Calculated properties

Compound, Symmetry, Theory, Volume [Å³ per atom]
Ba3Al2PuO8, P-3m1, r²SCAN+U, 16.1
orthorhombic ordered In0.75Ga0.25, No. 63, DFT-r2SCAN, 24.3
monoclinic C14H12Cl2N2O2Os, No. 15, r²SCAN+rVV10, 11.1
CsScCl4, Pbcn, r²SCAN+rVV10, 35.7
cubic Cs2MnSnBr6, No. 225, r²SCAN+U+rVV10, 34.6
rhombohedral TbOF, -, DFT-r2SCAN, 13.3
monoclinic SbNS2Cl8, No. 14, r²SCAN+rVV10, 26.1
tetragonal Y5Sb4Se, No. 139, r²SCAN+rVV10, 28.4